Simulation summary

DFT-HSE06 predicts that a pair made of a Mn-on-Ga substitution and a Li-on-Ga substitution in α-GaN (charge 0, spin 1, about Cs symmetry, nucleus: Ga with 4 N at 1.93 to 2.02 Å, 3.19 Å from the atom with the most spin) (remark: the isotropic part lacks core polarization) has an isotropic hyperfine parameter a(⁶⁹Ga) of 24.2 MHz and an anisotropic part (A∥ − a_iso)/2 of the ⁶⁹Ga hyperfine interaction of 1.28 MHz.